ZnCd5Be2S4Te4 in Cm by HSE06 → energy of mixing from Cd3BeS2Te2 and Zn3BeS2Te2 in the Pm structure -9.376 meV/atom
Zn2CdBeS2Te2 in Pm, #6 by r²SCAN → energy of mixing from Cd3BeS2Te2 and Zn3BeS2Te2 in the Pm structure -2.750 meV/atom